Calculated properties

crystal  space group  functional  result
Tl2TaSCl5  I4mm  r²SCAN+rVV10  electron DOS mass m_de 2.1 m₀; effective density of states in the conduction band at room temperature 7.4e+19 cm^-3; CB1–CB2 separation 0.29 eV; hole effective mass 1.1 m₀; hole density-of-states effective mass 1.8 m₀; effective density of states at the valence band edge at room temperature 6.2e+19 cm^-3
Bi2Mg4O9  P-3c1  r2SCAN  electron DOS mass m_de 0.33 m₀; effective density of states in the conduction band at room temperature 4.8e+18 cm^-3; CB1–CB2 separation 0.67 eV; hole effective mass 4.6 m₀; hole density-of-states effective mass 10 m₀; effective density of states at the valence band edge at room temperature 8.1e+20 cm^-3
BaPtNpO6  P312  r2SCAN  electron DOS mass m_de 14 m₀; effective density of states in the conduction band at room temperature 1.3e+21 cm^-3; splitting between the lowest CB and the next like-spin CB 0.00 eV; opposite-spin CB edge relative to the overall CB minimum 0.09 eV; hole effective mass 2.9 m₀; hole density-of-states effective mass 3.6 m₀
Na3U2PuN6  C2/m  r2SCAN  electron DOS mass m_de 9.1 m₀; effective density of states in the conduction band at room temperature 6.9e+20 cm^-3; splitting between the lowest CB and the next like-spin CB 0.00 eV; opposite-spin CB edge relative to the overall CB minimum 0.16 eV; hole effective mass 49 m₀; hole density-of-states effective mass 13 m₀